According to r2SCAN+rVV10, AgCu₂TaTe₄ (P4̄2m, no. 111) has a net magnetization of 0.0 μB per atom.
At the r²SCAN level, the (111) Ti₄PdZnGa₁₀ surface (Immm, no. 71) (remark: on (111), next to Ga, Ti and Zn) shows a final-state energy for H₂ dissociation onto adjacent sites (r2SCAN) of -0.61 eV.
According to r²SCAN, Ni3Ta7O19 (P63/m) has a volume per atom of 12 Å3/atom.
According to r²SCAN, CoGa2N3 (P-4m2) has a volumetric mass density of 6.10 g/cc, an energy relative to the most stable decomposition products of 112 meV per atom, a cohesive energy of 4.45 eV atom⁻¹ and a total DOS at the Fermi energy of 0.26 per eV per atom.
According to HSE, OsTeS (P2₁3, no. 198) has a calculated smallest direct band-gap energy Eg,dir of 1.10 eV.
At the r²SCAN level, BaTe₂O₆ (Cmcm, no. 63) shows a rigidity modulus of 38 GPa and an elastic modulus (E) of 100 GPa.
According to r²SCAN, LiCu₄Ga₁₅As₁₀S₁₀ (P4̄, no. 81) has a net magnetization of 0.0 μB per atom.
According to r2SCAN+rVV10, Ba₂ZnSe₃ (Pnma, no. 62) has a rigidity modulus of 24 GPa and an elastic modulus (E) of 61 GPa.
According to the study of doping limits (r2SCAN, against HSE06's band edges), antifluorite Be₂C has a p-type dopability limit above the valence band edge of -0.74 eV, an n-type Fermi-level pinning position below the conduction band edge of 0.36 eV and a max(n-type doping limit below CBM, p-type doping limit above VBM) of 0.36 eV.
According to r²SCAN, a dilute solid solution of copper in MgTi₄C₂N₃ (R3̄m, no. 166) has an enthalpy of solution of Cu of 3.44 eV, a solution energy of Cu at the solubility limit of 3.55 eV, a change in supercell volume due to one Cu atom of 1.7 Å^3 and a change in heat of solution ΔH_sol on going from the elemental reference to saturation of 0.11 eV.
At the r²SCAN level, the (100) Mg₂NiIr₅B₂ surface (P4/mbm, no. 127) shows an E_surf of 2.4 J/m².
At the HSE level, BeAlB₃O₇ (C222₁, no. 20) shows a calculated electronic band gap of 7.8 eV.
According to r²SCAN, the (131) Ni₂Pt surface (Cmcm, no. 63) has a ΔE_H₂O* (r2SCAN) of -0.58 eV, a ΔE_NH₃* (r2SCAN) of -0.97 eV and a H₂O adsorption energy minus NH₃ adsorption energy with the r2SCAN meta-GGA functional of 0.39 eV.
At the r2SCAN+rVV10 level, Rb3Ga13As10 (Pm-3) shows a net magnetization of 0.0 μB per atom.
According to r2SCAN+rVV10, sulvanite-type Cu₃TaTe₄ has a volumetric mass density of 7.13 g/cc, an energy relative to the most stable decomposition products of -70 meV per atom and a cohesive energy of 4.14 eV atom⁻¹.
At the GGA-PBEsol level, Cd₄Ti₈N₇ (P3̄m1, no. 164) shows a ΔHf of -1.5 eV atom⁻¹.
At the r²SCAN level, the (101̄1) CuNbO₃ surface (R3c, no. 161) shows an E_surf of 0.8 J/m².
At the r2SCAN+rVV10 level, CuGaHfS₃ (Cmcm, no. 63) shows a volume per atom of 19 Å3/atom.
According to r2SCAN+U, the (11-20) surface of CuBe4CoO6 (P63/mmc) (no spin) has an ionization potential (IP) of 5.3 eV.
According to r²SCAN, the (221) Ni₂AlSi₃ surface (Pn3̄m, no. 224) (non-spin-polarized) has an E_surf of 1.6 J/m².
At the r²SCAN level, SnGeTeS (R3m, no. 160) shows a volumetric mass density of 5.37 g/cc, an energy relative to the most stable decomposition products of 86 meV per atom and a cohesive energy of 3.27 eV atom⁻¹.
According to GGA-PBEsol, VRe₃C₂ (P6₃/mmc, no. 194) has a net magnetization of 0.0 μB per atom.
At the r²SCAN level, Zn4Ta2O9 (C2/c) shows a net magnetization of 0.0 μB per atom.
At the r²SCAN level, FeCo2BeSi2 (Cmmm) (remark: the magnetic order is undecided) shows a maximum on-site magnetic moment of 0.34 μ_B, a spontaneous magnetization of 0.07 T and a magnitude of the spin polarization at the Fermi level of 46 %.